First-principles data

r2SCAN run on intermetallic AgGa5Bi [P4/mmm, tetragonal] finished: states at the Fermi level = 0.34 per eV per atom